Calculated properties

1. free-standing (010) slab of polar orthorhombic (Pca21) Hf0.5Zr0.5O2 with 7 cation layers, bare faces, alternately stacked Hf and Zr planes, polar direction parallel to c: r2SCAN+rVV10 (remark: the same calculation in HSE06 missed its lab check; the k-mesh can miss a band edge) ionisation potential from the bulk valence band maximum at the higher-vacuum-level face 7.78 eV, ionization energy from the bulk VBM at the surface with the lower vacuum level 7.71 eV
2. a free-standing (101) film of 6 cation layers cut from polar orthorhombic (Pca21) HfO2, polar axis c, 1×2 cell, with 1 × (O²⁻ added on the positive face and O²⁻ taken off on the negative face) per 73 Å² cell: HSE06 on r2SCAN+rVV10 geometries (remark: this method missed its lab check; the k-mesh can miss a band edge) ionization energy (IE) from the bulk VBM at the face with positive polarization charge 7.74 eV, ionisation energy I from bulk Ev at the surface with negative bound charge 7.43 eV
3. a free-standing (001) film of 6 cation layers cut from monoclinic (P21/c) ZrO2, with 2 × (O replaced by NH) on each face per 27 Å² cell: HSE06 on r2SCAN+rVV10 geometries (remark: this method missed its lab check; sensitive to the arrangement of H; the k-mesh can miss a band edge) IE from the bulk valence band edge (two-face mean) 6.54 eV